{"formula": "hexagonal Ta2VN3", "sg": "#187", "case": "F_N (next to 6 Ta), 1 in 12", "xc": "optPBE-vdW", "mean density of states in a window of roughly ±0.4 eV centred on E_F [states/eV per atom]": 0.320}
{"formula": "triclinic Sc4BBr3Cl2", "sg": "#2", "xc": "DFT (PBEsol)", "mean density of states in a window of roughly ±0.4 eV centred on E_F [states/eV per atom]": 0.390}
{"formula": "tetragonal Hf2VPtN", "sg": "#123", "case": "Hf_V (q = 0), 30-atom cell", "xc": "DFT (PBEsol)", "mean density of states in a window of roughly ±0.4 eV centred on E_F [states/eV per atom]": 0.649, "spin polarization near the Fermi level [%]": -7.89, "total spin magnetic moment of the cell [Bohr magnetons]": 0.581, "largest atomic spin magnetic moment [Bohr magnetons]": 0.910}
{"formula": "trigonal Y3PdZn3Si2", "sg": "#157", "xc": "DFT (PBEsol)", "mean density of states in a window of roughly ±0.4 eV centred on E_F [states/eV per atom]": 0.430}
{"formula": "TaIrSi", "sg": "Pnma", "case": "Ti substituting for Ta, 1 in 8", "xc": "r²SCAN+SOC", "mean density of states in a window of roughly ±0.4 eV centred on E_F [states/eV per atom]": 0.333}
{"formula": "tetragonal Cr5B2Ge", "sg": "#140", "case": "C_i (q = 0), 32-atom cell", "xc": "SCAN", "mean density of states in a window of roughly ±0.4 eV centred on E_F [states/eV per atom]": 0.896}
{"formula": "Sn5Te6", "sg": "C2/m", "case": "In substituting for Sn (site 1 of 3), 1 in 15", "xc": "rev-vdW-DF2", "mean density of states in a window of roughly ±0.4 eV centred on E_F [states/eV per atom]": 0.485}
{"formula": "trigonal Pd4Ag5Sn3", "sg": "#156", "xc": "HSE12", "mean density of states in a window of roughly ±0.4 eV centred on E_F [states/eV per atom]": 0.267}
{"formula": "PtIn2", "sg": "Fm-3m", "xc": "DFT (PBEsol)", "mean density of states in a window of roughly ±0.4 eV centred on E_F [states/eV per atom]": 0.343}
{"formula": "rhombohedral ScZr4Se8", "sg": "#166", "xc": "optB86b-vdW", "mean density of states in a window of roughly ±0.4 eV centred on E_F [states/eV per atom]": 0.442}
{"formula": "TaW3S5Se3", "sg": "P3m1", "case": "neutral W vacancy (site 3 of 3), 36-atom cell", "xc": "optB88-vdW", "mean density of states in a window of roughly ±0.4 eV centred on E_F [states/eV per atom]": 0.365}
{"formula": "trigonal NbW3S5Te3", "sg": "#156", "case": "As_S (site 3 of 5), 1 in 15", "xc": "r²SCAN+D3(BJ)", "remark": "doubtful", "mean density of states in a window of roughly ±0.4 eV centred on E_F [states/eV per atom]": 0.380}
{"formula": "orthorhombic Sr5Bi3O", "sg": "#69", "case": "Sn_Bi (9-fold site), 1 in 12", "xc": "HSE06 hybrid DFT", "mean density of states in a window of roughly ±0.4 eV centred on E_F [states/eV per atom]": 0.121}
{"formula": "Ti2PBi", "sg": "P63/mmc", "case": "C substituting for P, 1 in 8", "xc": "HSEsol", "mean density of states in a window of roughly ±0.4 eV centred on E_F [states/eV per atom]": 0.418}
{"formula": "4Hb-TaSe2", "sg": "P63/mmc", "case": "Cl substituting for Se (site 1 of 2), 1 in 24", "xc": "r²SCAN+D3(BJ)", "mean density of states in a window of roughly ±0.4 eV centred on E_F [states/eV per atom]": 0.554}
{"formula": "VNi5In", "sg": "P4/mmm", "case": "neutral V-on-Ni antisite (10-fold site), 28-atom cell", "xc": "SOGGA11", "mean density of states in a window of roughly ±0.4 eV centred on E_F [states/eV per atom]": 0.787, "spin polarization near the Fermi level [%]": 0.76, "total spin magnetic moment of the cell [Bohr magnetons]": 1.475, "largest atomic spin magnetic moment [Bohr magnetons]": 0.725}
{"formula": "monoclinic Hf2Ta3Si4", "sg": "#14", "xc": "v2-sregTM", "mean density of states in a window of roughly ±0.4 eV centred on E_F [states/eV per atom]": 0.339}
{"formula": "tetragonal Sc2TiRh5B2", "sg": "#127", "case": "La_Sc, 1 in 8", "xc": "r2SCAN meta-GGA", "mean density of states in a window of roughly ±0.4 eV centred on E_F [states/eV per atom]": 0.308}
{"formula": "delta-AuSn", "sg": "P63/mmc", "case": "Ag substituting for Au, 6.25% Ag", "xc": "DFT (PBEsol)", "mean density of states in a window of roughly ±0.4 eV centred on E_F [states/eV per atom]": 0.334}
{"formula": "monoclinic Y2NiGe2", "sg": "#12", "xc": "r2SCAN meta-GGA", "mean density of states in a window of roughly ±0.4 eV centred on E_F [states/eV per atom]": 0.605}
{"formula": "orthorhombic CaCu2O3", "sg": "#59", "case": "Co_Ca, 1 in 8", "xc": "r2SCAN meta-GGA", "remark": "doubtful", "mean density of states in a window of roughly ±0.4 eV centred on E_F [states/eV per atom]": 0.184, "total spin magnetic moment of the cell [Bohr magnetons]": 1.617}
{"formula": "orthorhombic InGaSb2", "sg": "#21", "xc": "r²SCAN+SOC", "mean density of states in a window of roughly ±0.4 eV centred on E_F [states/eV per atom]": 0.396}
{"formula": "CaPtP", "sg": "P213", "xc": "r²SCAN+SOC", "mean density of states in a window of roughly ±0.4 eV centred on E_F [states/eV per atom]": 0.318}
{"formula": "tetragonal La2Sc2Ge2N", "sg": "#139", "case": "Ge_Sc (q = 0), 35-atom cell", "xc": "r²SCAN+SOC", "mean density of states in a window of roughly ±0.4 eV centred on E_F [states/eV per atom]": 0.553}